DFT results

* SiMe3(NH2) adsorbed on α-cristobalite SiO2(101) with 4.9 single silanols per nm², coverage 0.61 per nm², intact: ωB97M-V//r2SCAN+rVV10 (remark: the same calculation in r2SCAN+rVV10 missed its lab check) adsorbate binding energy Eb (more negative = stronger binding) -0.83 eV